{"formula": "CdSnP2 chalcopyrite", "xc": "r2SCAN+rVV10", "modulus of rigidity (G) [GPa]": 31, "elastic modulus [GPa]": 81}
{"formula": "ScPtBe", "sg": "P63/mmc", "xc": "DFT-r2SCAN", "modulus of rigidity (G) [GPa]": 29, "elastic modulus [GPa]": 80}
{"formula": "Co2Ni4B3", "sg": "I4/mcm", "case": "no spin", "xc": "DFT-r2SCAN", "modulus of rigidity (G) [GPa]": 120, "elastic modulus [GPa]": 315}
{"formula": "Y2CoAl4Si2", "sg": "I4/mmm", "xc": "DFT-r2SCAN", "modulus of rigidity (G) [GPa]": 76, "elastic modulus [GPa]": 183}
{"formula": "trigonal Zn4(ClO4)(NO3)7", "sg": "P3, trigonal", "xc": "r2SCAN+rVV10", "modulus of rigidity (G) [GPa]": 8.8, "elastic modulus [GPa]": 22.1}
{"formula": "monoclinic Rb2Ti5O8N2", "sg": "Cm, monoclinic", "xc": "r2SCAN+rVV10", "modulus of rigidity (G) [GPa]": 54, "elastic modulus [GPa]": 135}
{"formula": "tetragonal TiVNi4Be2", "sg": "P4/mmm, tetragonal", "xc": "DFT-r2SCAN", "modulus of rigidity (G) [GPa]": 105, "elastic modulus [GPa]": 266}
{"formula": "Ta3B4", "sg": "Immm", "xc": "DFT-PBE", "modulus of rigidity (G) [GPa]": 210.7, "elastic modulus [GPa]": 511}
{"formula": "trigonal KC5F3", "sg": "P-3, trigonal", "xc": "r2SCAN+rVV10", "modulus of rigidity (G) [GPa]": 50, "elastic modulus [GPa]": 123}
{"formula": "orthorhombic ordered Sn0.5Ge0.5F4", "sg": "Cmmm, orthorhombic", "xc": "r2SCAN+rVV10", "modulus of rigidity (G) [GPa]": 49, "elastic modulus [GPa]": 116}
{"formula": "orthorhombic LiAlB4", "sg": "Immm, orthorhombic", "xc": "DFT-PBE", "modulus of rigidity (G) [GPa]": 112, "elastic modulus [GPa]": 273}